| Formula | Case | Theory | Remark | Result |
|---|---|---|---|---|
| clean W(110) surface | reaction [C5H14NSi]* + Hf(OtBu)4 → OtBu* + [C5H14NSi]Hf(OtBu)3* (Hf(OtBu)4 = tetrakis(tert-butoxo)hafnium) at a full inhibitor layer of (dimethylamino)trimethylsilane (bound by SiMe3(NMe2) → SiC5H14N* + ½ H2; 2.0 per nm²), at a gas pressure of 10 Pa, in a 1.48 nm² simulation cell | transition-state theory on optB88-vdW//r²SCAN+rVV10 | not checked against measurements; from a constrained structure, not a true saddle; with estimated vibrations | log10 of the rate constant of the reaction from the adsorbed state in s⁻¹ (250 °C) -17.6 |
| methylated amorphous SiO2 as a model for SiOCH, with 2.8 Si–CH3 nm⁻² and 1.4 OH nm⁻² | reaction HCOOH → CH2O2(CH3)* (in which the surface's Si-C bond parts, with what it took from the surface in brackets), at a gas pressure of 10 Pa, in a 1.45 nm² simulation cell | transition-state theory on ωB97M-V//r²SCAN+rVV10 | r2SCAN+rVV10 missed its lab check on sticking probabilities; one patch of a glass that a learned potential made; the slab may have a lower form; with estimated vibrations | log10 of the rate constant of the reaction from the adsorbed state in s⁻¹ (250 °C) -19.4 |
| amorphous HfO2 with 6.7 OH per nm² | reaction MoO2Cl2 → MoO2Cl* + Cl* at a full inhibitor layer of butylphosphonic acid (bound by BuPO3H2 + OH* → PC4H10O3* + H2O; 3.3 per nm²), 1.19 nm² cell, gas at 10 Pa | transition-state theory on HSE06-D3(BJ)//r²SCAN+rVV10 | not checked against measurements; an unconfirmed saddle; one patch of a glass that a learned potential made; with estimated vibrations | log10 of the rate constant of the reaction from the adsorbed state in s⁻¹ (400 °C) 8.6 |
| amorphous Al2O3 with 7.2 OH per nm² | reaction O-H* + MoO2Cl2 → O-MoO2Cl* + HCl at a full inhibitor layer of CF3C2H4SH (bound by CF3C2H4SH + OH* → C3H4SF3* + H2O; 2.7 per nm²), 1.11 nm² cell, gas at 10 Pa | transition-state theory on rev-vdW-DF2//r²SCAN+rVV10 | not checked against measurements; an unconfirmed saddle; one patch of a glass that a learned potential made; the slab has a lower form; with estimated vibrations | log10 of the rate constant of the reaction from the adsorbed state in s⁻¹ (400 °C) 3.0 |
| amorphous Si3N4 with surface densities of 4.3 NH2 and 4.3 NH per nm² | reaction N-H* + MoO2Cl2 → N-MoO2Cl* + HCl at a full inhibitor layer of butyltrihydroxysilane (bound by Si(nBu)(OH)3 + NH2* → SiC4H11O3* + NH3; 3.4 per nm²), at a gas pressure of 10 Pa, in a 1.16 nm² simulation cell | transition-state theory on rev-vdW-DF2//r²SCAN+rVV10 | not checked against measurements; an unconfirmed saddle; its edge-sharing tetrahedra may be unusually reactive; one patch of a glass that a learned potential made; the slab has a lower form; with estimated vibrations | log10 of the rate constant of the reaction from the adsorbed state in s⁻¹ (400 °C) -3.4 |
| clean Ru(0001) surface | reaction Hf(MeCp)2Me(OMe) → C14H19HfO* + H* (by C-H scission; Hf(MeCp)2Me(OMe) = methoxo(methyl)bis(methylcyclopentadienyl)hafnium) at a full inhibitor layer of butanethiol (bound by BuSH → C4H9S* + ½ H2; 5.7 per nm²), at a gas pressure of 10 Pa, in a 1.57 nm² simulation cell | transition-state theory on optB88-vdW//r²SCAN+rVV10 | not checked against measurements; a surface atom is drawn up, over an unknown barrier; from a constrained structure, not a true saddle; the inhibitors move aside, over an unknown barrier; with estimated vibrations | log10 of the rate constant of the reaction from the adsorbed state in s⁻¹ (250 °C) -51.7 |
| Si(110), with one H on each top Si atom | reaction B2H6 → B2H5* + H* (opening one of the surface's Si-Si bonds), 1.25 nm² cell, gas at 10 Pa | transition-state theory on ωB97M-V//r²SCAN+rVV10 | r2SCAN+rVV10 missed its lab check on sticking probabilities; with estimated vibrations | log10 of the rate constant of the reaction from the adsorbed state in s⁻¹ (250 °C) -16.0 |
| amorphous MoO3 with 4.1 OH/nm² (model of the native oxide on Mo) | reaction O-H* + RuO4 → O* and (RuO4·H)*, at a gas pressure of 10 Pa, in a 1.46 nm² simulation cell | transition-state theory on HSE06-D3(BJ)//r²SCAN+rVV10 | r2SCAN+rVV10 missed its lab check on sticking probabilities; a lower path may exist; one patch of a glass that a learned potential made; with estimated vibrations | log10 of the rate constant of the reaction from the adsorbed state in s⁻¹ (250 °C) 2.7 |